Calculated properties

Calculations on HfTiMoCu (No. 99) with HSE06 yield a theoretical band gap of 0.00 eV.

With PET-OMat-S (machine-learned potential), we obtain for MgPb₅Cu₄In₄ (No. 12) (remark: doubtful: the cell and its end members may not have kept one structure) a ΔE_mix vs. Cmmm Mg₃Cu₂In₂ and Cmmm Pb₃Cu₂In₂ of -8.135 meV per atom.

With GGA-PBEsol, we obtain for Nb₇Fe₆ mu phase a density of states within about 0.4 eV of the Fermi energy of 1.155 states/eV per atom, a spin polarization near the Fermi level of -13.35 %, a GH of 73.39 GPa, a Young's modulus E in the Hill approximation of 197.2 GPa, a C11 of 348.7 GPa and a C12 of 170.4 GPa.

With MACE-MPA-0 (machine-learned potential), we obtain for a neutral S vacancy in V2CS (R-3m) (28-atom cell, from the pure elements) a defect formation enthalpy ΔHf of 1.59 eV.

With r²SCAN, we obtain for a neutral Li-site vacancy (site 2 of 2) in Li₂CaThTe₄ (No. 10) (32-atom cell, from the pure elements) a defect formation enthalpy ΔHf of 2.91 eV.

With vdW-DF-C09, we obtain for Hf substituting for Y in LaYRu2Zn (Cm) (1 in 6) (remark: doubtful: it includes the strain energy of another functional's geometry) an energy of substitution of 0.23 eV.

Calculations on the YRhPO(100) surface (No. 129) (7.8 Å film) with MACE-MPA-0 (machine-learned potential) yield a surface energy per unit area of 1.05 J/m^2.

Calculations on the Cr₄AuGeC₂(112̄0) surface (No. 187) (5.8 Å film) with HSE06 yield a density of states within about 0.2 eV of the Fermi energy of 0.236 states/eV per atom, a spin polarization near the Fermi level of 4.25 % and a maximum local spin moment of 2.776 Bohr magnetons.

With HSE06, we obtain for the Zr₃N₂(112̄0) surface (No. 160) (9.6 Å film) a density of states within about 0.2 eV of the Fermi energy of 0.452 states/eV per atom.

Calculations on TiVSi₄ (No. 12) with GAM yield a theoretical band gap of 0.00 eV.

Calculations on a neutral Sb-on-Bi antisite in Rb4Au2SbBi (Amm2) (32-atom cell) with vdW-DF3-opt1 yield a theoretical maximum gap around the Fermi energy of 1.002 eV and a theoretical highest occupied to lowest unoccupied eigenvalue gap of 1.002 eV.

Calculations on the SrPtCuAs₂(100) surface (No. 129) (4.3 Å film) with HSE06 (remark: doubtful) yield a density of states within about 0.2 eV of the Fermi energy of 0.275 states/eV per atom.

Calculations on Cd₃Hg₂STe₄ (No. 160) with Stillinger-Weber (force field) yield a compression modulus of 46 GPa.

With HSE12s, we obtain for Cu on the Zn site (site 1 of 2) in CdHgZnSe₃ (No. 156) (1 in 6) (remark: doubtful: a hybrid seldom loses a moment, so this one has probably kept a false state from its start) a theoretical maximum gap around the Fermi energy of 0.940 eV, a theoretical highest occupied to lowest unoccupied eigenvalue gap of 0.000 eV, a total magnetization of the cell of 0.015 Bohr magnetons and a maximum local spin moment of 0.044 Bohr magnetons.

Calculations on Sr₂CaYMg₈Pt₄ (No. 8) with rev-vdW-DF2 (remark: doubtful: it includes the strain energy of another functional's geometry) yield a ΔE_mix vs. Amm2 SrCaMg₄Pt₂ and Amm2 SrYMg₄Pt₂ of 0.191 meV per atom.

With r²SCAN, we obtain for In substituting for Pb (next to 2 S and 4 Se) in Pb7S2Se2Te3 (P-1) (1 in 14) a unit-cell edge length a of 4.399 angstrom, a cell length b of 9.958 angstrom, a cell length c of 10.80 angstrom, an average distance from the impurity site to the 6 nearest atoms of 2.971 angstrom and a change in average atomic volume of -1.000 %.

With GGA-PBEsol, we obtain for a neutral Al-site vacancy in In₃Ga₂Al₂As₇ (No. 119) (28-atom cell) an average outward relaxation of the first-neighbor shell around the defect of -0.282 angstrom and a greatest distance moved by any host atom of 0.372 angstrom.

With r²SCAN, we obtain for neutral Ga on the In site in InGaB₂As₄ (No. 1) (32-atom cell) an average outward relaxation of the first-neighbor shell around the defect of -0.121 angstrom and a greatest distance moved by any host atom of 0.150 angstrom.

With GGA-PBEsol, we obtain for Ta on the Zr site in ZrNbCu₂Si₄ (No. 99) (1 in 4) a density of states within about 0.4 eV of the Fermi energy of 0.211 states/eV per atom.

With MS1, we obtain for UReB4 (Cmmm) a density of states within about 0.4 eV of the Fermi energy of 0.694 states/eV per atom.

With HSE06+D3(BJ), we obtain for HfSnSSe3 (P1) a theoretical maximum gap around the Fermi energy of 0.863 eV and a theoretical highest occupied to lowest unoccupied eigenvalue gap of 0.863 eV.

With r²SCAN, we obtain for Cu on the Mg site in Mg₂InCr₃S₈ (No. 166) (1 in 4) (remark: not the ground state) a unit-cell edge length a of 7.199 angstrom, a cell length c of 18.09 angstrom, an average distance from the impurity site to the 4 nearest atoms of 2.347 angstrom and a change in average atomic volume of -2.097 %.

Calculations on a neutral Se vacancy (next to 3 Cr) in Cr3GaTiSe8 (R3m) (26-atom cell, from the pure elements) with HSE06 (remark: doubtful: it includes the strain energy of another functional's geometry) yield a defect formation enthalpy ΔHf of 2.05 eV.

With r²SCAN, we obtain for Sn on the Bi site in BiCrO₃ (No. 62) (1 in 8) (remark: not the ground state) a total magnetization of the cell of 23 Bohr magnetons and a maximum local spin moment of 2.551 Bohr magnetons.

With GGA-PBEsol, we obtain for the (010) surface of Hf2CoSn (P21/m) (5.4 Å film) an E_vac − EF of 4.16 eV.

With LDA, we obtain for the (111) surface of vacancy-ordered double perovskite Rb2ZrCl6 (Fm-3m) (11.7 Å film) an EA of 3.52 eV.

With HSE06, we obtain for the Rb₃RhH₆(110) surface (No. 225) (6.1 Å film) a geometric slab thickness excluding atomic radii of 4.699 angstrom and a minimum distance between any two atoms of 1.627 angstrom.

With r²SCAN, we obtain for Hf₄Ta₄Ga₃Si (No. 3) a compression modulus of 168 GPa.

Calculations on a neutral interstitial B atom in CaTl₃ (No. 221) (32-atom cell) with SG4 yield a density of states within about 0.4 eV of the Fermi energy of 0.545 states/eV per atom.

Calculations on Y6Sc6ON11 (P1) (far pair) with r²SCAN (remark: doubtful: the reference from which the result counts may be unsound) yield a pair interaction energy E_int (negative values indicate attraction) of 0.094 eV.

Calculations on the Sr₂PbGe₂(100) surface (No. 65) (6.0 Å film) with r²SCAN yield a surface energy per unit area of 0.79 J/m^2.

With HISS, we obtain for the Pb₂SnSTe₂(112̄0) surface (No. 156) (8.8 Å film) a theoretical smallest valence-to-conduction band gap at the same k-point of 1.807 eV.